Computed values

Crystal	Space group	Functional	Remark	Bulk over shear modulus	Longitudinal sound speed [km/s]	Transverse sound speed [km/s]	Mean sound speed [km/s]	Debye temperature [K]	Minimum lattice thermal conductivity [W/(m K)]
ThMn12-type ZrFe12	I4/mmm	r²SCAN	metallic, and in good metals electrons carry most of the heat	2.10	5.84	3.15	3.52	448	1.2